Computed values

triclinic In4P3Cl3 in P-1, no. 2, (001) biaxial strain, ε = -1%
functional: optB88-vdW
computed E_gap: 0.00 eV

cubic barium tin oxide, uniaxial strain ∥ [111]: +0.5%
functional: PBE0@PBE
computed E_gap: 3.27 eV
observed: unstrained BaSnO3 (Pm-3m): band gap = 3.0 eV

rutile titania in P4_2/mnm, no. 136, P = 12 GPa
functional: GFN1-xTB (tight binding)
computed E_gap: 1.46 eV
observed: TiO2 (rutile, P42/mnm) at ambient pressure: band gap = 3.0 eV (bulk)

HgMgS2 in P3m1
functional: WC
computed E_gap: 0.64 eV

monoclinic HfSn3S8 in C2/m, no. 12, (100) biaxial strain, ε = +1%
functional: PBE+D3(BJ)
computed E_gap: 0.36 eV

tetragonal Pb2HfTiO6 in P4/mmm, no. 123, starting from the P4/mmm structure
functional: DFT (PBEsol)
computed E_gap: 1.58 eV

tetragonal Hg7S5Se2 in I-4m2, no. 119
functional: hybrid DFT (HSE06)
computed E_gap: 0.20 eV

paraelectric CDP, under biaxial strain of +1.5% in the (001) plane, other dimensions fixed
functional: HSE06@PBE
computed E_gap: 6.73 eV